DFT results

According to DFT-LDA, ZrSnTi2Te8 [C2/m] (remark: doubtful: it includes the strain energy of another functional's geometry) has an energy of mixing from ZrTiTe4 and SnTiTe4 in the P2/m structure of 29.00 meV/atom.